Calculated properties

HSE06 run on Bi3CdN (Pm-3m) finished: computed electronic band gap = 0.00 eV
BEEF-vdW run on W5Ag (Cmmm), +2% biaxial strain in the (001) plane finished: mean atomic volume = 16.9 Å³ per atom
HSE06 run on Cd2OS (Cm) finished: computed direct gap Eg,dir = 1.207 eV
PET-OMAD-S (machine-learned potential) run on W2V3 (Fmmm) finished: mean atomic volume = 14.0 Å³ per atom
GGA-PBEsol run on Al3Ni2Ti (P4/mmm) finished: mean atomic volume = 13.1 Å³ per atom
r²SCAN run on ZrSrSi2O7 (C2), (001) biaxial strain, ε = +1% (remark: without LO-TO splitting) finished: top zone-centre optical mode = 974 cm-1
PET-OMat-S (machine-learned potential) run on LaAu5Zn (I-4m2) finished: elastic constant C44 = 15.73 GPa, νH = 0.416
TASK run on RbNa2CuO2 (I4mm) (remark: doubtful) finished: directionally averaged hole effective mass (harmonic mean) = 3.768 m₀
DD-r²SCANH run on AlBa2O3Br (P4/nmm) finished: computed direct gap Eg,dir = 6.234 eV
DD-RSH-CAM run on Ga2InYN4 (I-4), -3.6% biaxial strain parallel to (001), zero out-of-plane strain finished: computed electronic band gap = 3.23 eV
r²SCAN+SOC run on Au2Cs3I (Immm) finished: electron band mass = 0.52 m₀
PET-OMat-S (machine-learned potential) run on PbNi2Sc2 (Immm) finished: bulk modulus B0 = 94 GPa
GGA-PBEsol run on AuAgS4 (P2/c) finished: Debye temperature ΘD from the average sound velocity = 233.7 K
PET-OMat-S (machine-learned potential) run on AlWNb (Imma) finished: bulk modulus B0 = 187 GPa
TASK run on ordered WSe1.5Te0.5 (Imm2) finished: computed electronic band gap = 1.02 eV
HSE06+D3 run on TlCl2Br (Cm), 4.5 GPa finished: longest Tl–neighbour distance in the first coordination sphere = 2.683 Å, relative change in volume ΔV/V0 = -18.94 %
PET-OMat-S (machine-learned potential) run on Al2AuNb (P4/mmm), (100) biaxial strain, ε = -2% finished: mean atomic volume = 16.1 Å³ per atom
HSE06 run on ZrWS2Se2 (P3m1), (0001) biaxial strain, ε = +0.8% finished: density of states within about 0.2 eV of the Fermi energy = 0.207 states/eV per atom
r²SCAN+D3(BJ) run on ordered Cs0.25K0.75H (I4/mmm) finished: electron band mass = 0.53 m₀
HSE06 run on Ta2CoAl3 (R-3m), +1% uniaxial strain along [11-20] (remark: without LO-TO splitting) finished: top zone-centre optical mode = 543 cm-1
LDA run on InB3N4 (P-43m) (remark: doubtful: it includes the strain energy of another functional's geometry) finished: heat of formation = -0.51 eV atom⁻¹
optB88-vdW run on In2Ir (Fm-3m) finished: bulk modulus B0 = 105 GPa
r²SCAN+SOC run on SnPb2ZnTe4 (P2/m) finished: density of states within about 0.2 eV of the Fermi energy = 0.139 states/eV per atom
LDA run on Zn2ZrSc (Amm2) finished: mean atomic volume = 17.7 Å³ per atom
GGA-PBEsol run on PtAuIn2 (P-3m1) finished: elastic constant C13 = 76.72 GPa, elastic constant C33 = 249.8 GPa, elastic constant C44 = 39.22 GPa, direction-averaged ωp = 7.302 eV, in-plane Drude plasma frequency = 8.065 eV, c-axis Drude plasma frequency = 5.465 eV
rMS-RPBEl run on GaAu4Hf (Cmmm) finished: density of states within about 0.2 eV of the Fermi energy = 0.226 states/eV per atom
MACE-MPA-0 (machine-learned potential) run on MgZr3N (Pm-3m) finished: bulk modulus B0 = 123 GPa
HSE06 run on Zn4MgS3Se2 (R3m) (remark: doubtful: it includes the strain energy of another functional's geometry) finished: heat of formation = -1.04 eV atom⁻¹
r²SCAN run on HgCd5Te6 (P3m1) finished: mean atomic volume = 35.3 Å³ per atom
r²SCAN run on Sn4Co (Ccce) finished: mean atomic volume = 22.2 Å³ per atom
GGA-PBEsol run on ordered ZnGa0.5Al0.5 (C2/m), 4 GPa finished: mean atomic volume = 14.7 Å³ per atom
r²SCAN run on Pb2GeSSe2 (Imm2) finished: directionally averaged hole effective mass (harmonic mean) = 0.154 m₀